Calculated properties

At the r²SCAN, without spin-orbit coupling, over all directions level, Ag2GeS4Sr (I-42m) shows an electron effective mass m* of 0.24 m₀.
At the r²SCAN+U level, Cu3GaIn2O6 (C2/m) shows a crystallographic density Dx of 6.38 g cm⁻³ and an E_compound − E_competing phases of 22 meV/atom.
At the r2SCAN level, the (100) facet of BeSe2Zn (P-4m2) shows a specific surface energy of 0.5 J m-2.
At the r2SCAN level, ScNbSn (I4/mmm) shows a ΔHf of -0.5 eV per atom.
According to r2SCAN, HSSc (P42mc) has an incompressibility of 112 GPa.
According to r²SCANh, F6Na2O16SiW4Zn4 (C2/m) has a ΔHf of -2.4 eV per atom.
According to DD-RSH-CAM with spin-orbit coupling, RbNaHgSnTe4 (I-4) has a computed difference between the lowest direct and fundamental band gaps (E_dir − Eg) in DD-RSH-CAM of 0.01 eV.
According to Boltzmann equation in r²SCAN, ZnCo2O4 (R3m) (remark: without scattering by electrons or spins) has a highest-to-lowest directional ratio of lattice thermal conductivity κl at 300 K obtained by solving the BTE with r2SCAN force constants of 1.15, a lowest principal lattice thermal conductivity at 300 K from the phonon Boltzmann equation with r2SCAN force constants of 18.50 W/(m·K) and a BTE-calculated mean phonon thermal conductivity κph at 300 K using the r²SCAN functional of 20.32 W/(m·K).
At the Boltzmann equation in PET-MAD, on a structure that the potential relaxed and DFT didn't level, AuCu2Se4V (P31) (temperature: 300) shows a coherence fraction κC/κL at 300 K (MLIP, BTE) of 13.92 %, a τ_4ph⁻¹/τ_tot⁻¹ for heat-carrying phonons at T = 300 K (machine-learned potential, Boltzmann equation) of 23.6 %, a phonon MFP at 50% of cumulative κL at 300 K from the Boltzmann transport equation with an MLIP of 60.8 nm, an a-axis lattice thermal conductivity at 300 K (BTE, machine-learned potential) of 0.70 W/(m·K), a BTE-calculated LTC along the b axis at 300 K using a machine-learning force field (MLFF) of 0.70 W/(m·K) and a c-axis phonon thermal conductivity κph at T = 300 K (Boltzmann transport equation, MLFF) of 1.04 W/(m·K).
According to HSE06, intrinsic part, bands filled at 300 K, InPtSb (F-43m) has a spin Hall conductivity (HSE06) of 562 ħ/e S/cm and a HSE06 spin Hall conductivity with spin polarization parallel to the spin current of 0 ħ/e S/cm.
According to r2SCAN, In8Pb2Sn (C2/m) has a crystallographic density Dx of 8.00 g cm⁻³, a cohesive energy of 2.52 eV per atom and a DOS at the Fermi level of 0.45 per eV per atom.
According to optB86b-vdW, Ba3Ir (Cmcm) has a computed band gap of 0.0 eV.
According to r2SCAN, LiNiAl2 (Fm-3m) has a V/N of 12 Å³/atom.
At the HSE06 level, La3NO5Th (P-3m1) shows a computed direct band gap of 4.01 eV, a computed Eg^SOC of 3.86 eV, a crystallographic density Dx of 7.57 g cm⁻³ and an E_compound − E_competing phases of 57 meV/atom.
According to r2SCAN, the (0001) facet of Ge8Sr (P-3m1) has a specific surface energy of 0.9 J m-2.
At the r²SCAN with the gap of HSE06, with independent particles level, BaBi3IO4Se (Pm) shows a film extinction coefficient at 248 nm of 1.56 and a film RI at 248 nm of 2.83.
At the r²SCAN+rVV10 level, W3Te2S4 (Fmm2) shows a ΔHf of -0.6 eV per atom.
At the r2SCAN level, NiO2 (C2/m) shows a net spin moment of 0.0 μB per atom.
When As2S3 (phase not stated) is measured, the band gap is 2.44 eV. According to HSE06, arsenious sulfide (P21) has a computed band gap of 2.6 eV.
At the PBEsol level, Os3ScTi2 (P4/mmm) shows a ΔHf of -0.6 eV per atom.
At the r2SCAN level, GaGe3Ti2 (C2) shows a net spin moment of 0.0 μB per atom.
In experiments on B2O3 (amorphous), the thermal conductivity is 0.58 W/(m K) (300 K). According to HSE06, beta-B2O3 (Cmc21) (temperature: 300) has a BTE-calculated κ_latt in the direction of easiest heat flow at 300 K (DFT-HSE06) of 127.38 W/(m·K), a Tr(κL)/3 of the isotope-pure crystal at 300 K from the phonon Boltzmann equation with HSE06 of 123.67 W/(m·K), a proportion of heat-carrying phonon scattering due to 4-phonon interactions at 300 K (Peierls-Boltzmann equation, HSE06 hybrid functional) of 2.3 %, a Λ50 at 300 K (phonon BTE, HSE06) of 182.5 nm, a κph(300 K) along a from HSE06 Boltzmann transport calculations of 127.38 W/(m·K) and a HSE06 phonon thermal conductivity in the b direction at 300 K from Boltzmann transport theory of 108.63 W/(m·K).
According to r2SCAN, the (001) facet of CoFeNi2 (P4/mmm) has a specific surface energy of 2.6 J m-2.
According to r2SCAN, yttrium iridate (Fd-3m) has a crystallographic density Dx of 8.53 g cm⁻³, an E_compound − E_competing phases of -26 meV/atom, a cohesive energy of 6.16 eV per atom and a DOS at the Fermi level of 0.25 per eV per atom.